Calculations on a C atom (in a molecule with no bond to the surface; bonded to 2 H, C and S) of intact adsorbed BuSH on α-cristobalite SiO2 (101) with silanol number α_OH = 4.9 nm⁻² (single silanols) (surface concentration Γ = 0.61 nm⁻²) with r²SCAN ΔSCF on r²SCAN+rVV10 geometries (remark: its lab check passed, but had no case like this) yield a C 1s binding energy (referenced to the vacuum level of the adsorbate-free surface, calibrated to one measured line) of 291.00 eV.